Calculated properties

## thermal atomic layer deposition of TiSi2 on the Si-terminated (021) surface of C49-phase TiSi2 (lattice parameters a < c < b) using Ti(CH3)Cl3 followed by Si2H6, doses: 10 Pa for 2 s then 100 Pa for 10 s, with 5 s purges
a mean-field microkinetic model on RPBE//rev-vdW-DF2 (worse than guessing on published processes) results
remark: this model missed its lab check; the model has no sink for the precursor's carbon, so any that stays limits growth; no growth of TiSi2; that may be false, as this functional puts deposition too far uphill; not yet steady
net Si growth per cycle at 400 °C: 0.00 atoms/nm²
net Ti growth per cycle at 400 °C: 0.00 atoms/nm²